Computed values

* IrKS<sub>2</sub> (space group R3m): TASK average electron effective mass 0.57 m_e
* CdInPS (space group R3m), +1.2% uniaxial strain along [0001]: PET-OMAD-S (machine-learned potential) total energy per atom referenced to zero strain 0.984 meV per atom, σ (uniaxial, tension positive) 1.049 GPa
* VLa<sub>2</sub>ZnO<sub>6</sub> (space group R-3): r2SCAN+D3(BJ) magnetic moment 0.1 μB per atom
* AgAu<sub>2</sub>Mo (space group P4/mmm): MACE-MPA-0 (machine-learned potential) atomic volume 17 A^3/atom
* AlIn<sub>4</sub>PAs<sub>4</sub> (space group R3m), -3% uniaxial deformation along [11-20], cell otherwise fixed: HSE06 hybrid DFT computed E<sub>gap</sub> 0.9 eV
* GaCoLa<sub>2</sub>Sb (space group P4/mmm): HSE06 hybrid DFT computed E<sub>gap</sub> 0.0 eV
* hexagonal ZnTe (space group P6<sub>3</sub>mc), +2.4% [11-20]/[0001] shear strain: MS0 total energy per atom referenced to zero strain 0.145 meV per atom, tangential stress 0.299 GPa
* AuSrP (space group P-6m2): GGA-PBEsol compression modulus 74 GPa
* AlInAg<sub>2</sub>Pt<sub>2</sub>Ti<sub>2</sub> (space group P-4m2): GGA-PBEsol compression modulus 160 GPa
* InB<sub>3</sub>As<sub>2</sub>Sb<sub>2</sub> (space group C2): PET-OMat-S (machine-learned potential) arithmetic mean of the Voigt and Reuss shear moduli 53.92 GPa, Young's modulus E in the Hill approximation 133.2 GPa, max. Γ phonon freq. (computed cell) 568.6 cm-1, ν<sub>H</sub> 0.236, Vickers hardness predicted by an empirical model 8.142 GPa, longitudinal sound velocity v<sub>l</sub> (polycrystalline) 5.206 km/s
* SnCuAg (space group Imm2): PET-OMat-S (machine-learned potential) (remark: without LO-TO splitting) ω<sub>max</sub>(Γ) 161 cm-1
* TiAl4 (space group R-3m): r2SCAN meta-GGA bulk resistivity at room temperature 12 micro-ohm cm
* Sc<sub>2</sub>O<sub>2</sub>Se (space group P-3m1), -3% strain applied along the [0001] axis: rVV10 total energy per atom referenced to zero strain 7.464 meV per atom, σ (uniaxial, tension positive) -5.346 GPa
* Hg4SSeTe2 (space group R3m): PET-OMat-S (machine-learned potential) compression modulus 36 GPa
* PrOF (space group P4/nmm): GGA-PBEsol (remark: without LO-TO splitting) ω<sub>max</sub>(Γ) 444 cm-1
* Zr2Au2GaAl (space group P-6m2): DFT-LDA N(E) within ~0.2 eV of E<sub>F</sub> 0.822 states/eV per atom
* Ba2MgS2Cl2 (space group I4/mmm): r2SCAN meta-GGA direction-averaged optical dielectric constant 3.727, polarization-averaged long-wavelength refractive index 1.931
* HfScSb (space group P4/nmm): SOGGA N(E) within ~0.2 eV of E<sub>F</sub> 0.834 states/eV per atom
* Hf3Fe2Ni (space group P4/mmm), +1% uniaxial strain along [100]: GGA-PBEsol lowest zone-centre optic mode frequency (negative when imaginary) 61.54 cm-1
* Fe<sub>2</sub>YMg<sub>2</sub> (space group I4/mmm): MACE-MPA-0 (machine-learned potential) lowest zone-centre optic mode frequency (negative when imaginary) 95.74 cm-1
* Ni<sub>6</sub>BSn<sub>2</sub> (space group Fm-3m): HSE12 computed E<sub>gap</sub> 0.0 eV
* wurtzite MgTe (space group P6<sub>3</sub>mc), (0001) plane strained biaxially by +3%: r2SCAN meta-GGA relative change in the (0001) interplanar spacing -2.441 %
* PtRhTi<sub>2</sub>Si<sub>2</sub> (space group P-6m2): r2SCAN meta-GGA heat of formation -0.9 eV per atom
* PbSnZn<sub>2</sub>Sb<sub>4</sub> (space group I-4): HISS alloy formation enthalpy from the I-42d parent compounds ZnSnSb<sub>2</sub> and ZnPbSb<sub>2</sub> 0.731 meV per atom
* ZrTa2Ga4 (space group I4/mmm): HSE06 hybrid DFT (remark: doubtful: it includes the strain energy of another functional's geometry) heat of formation -0.5 eV per atom
* RbLiZnF6 (space group P312), on the lattice of RbLiHgF6: HSE03 (remark: without LO-TO splitting) ω<sub>max</sub>(Γ) 447 cm-1
* ZrBaSe<sub>3</sub> (space group Pm-3m): WC (remark: doubtful: the gap is so narrow that the bands may be crossed or inverted) computed E<sub>g</sub>^dir 0.491 eV
* Ga<sub>2</sub>CO (space group P-4m2): AM05 computed E<sub>gap</sub> 0.8 eV
* WOBr<sub>3</sub> (space group C2/m), +2% uniaxial deformation along [100], cell otherwise fixed: r2SCAN meta-GGA computed E<sub>gap</sub> 0.0 eV
* Zn<sub>2</sub>CdBeTe<sub>4</sub> (space group R3m): MACE-MPA-0 (machine-learned potential) arithmetic mean of the Voigt and Reuss shear moduli 19.17 GPa, Young's modulus E in the Hill approximation 50.60 GPa, C11 75.11 GPa, C12 32.92 GPa, C13 28.33 GPa, C33 92.32 GPa
* SnCuS<sub>3</sub> (space group R-3): DFT-LDA N(E) within ~0.2 eV of E<sub>F</sub> 0.688 states/eV per atom
* InAg<sub>2</sub>Zr (space group F-43m): rMS-RPBEl N(E) within ~0.2 eV of E<sub>F</sub> 0.474 states/eV per atom, mean carrier speed at the Fermi energy 4.781 10⁵ m/s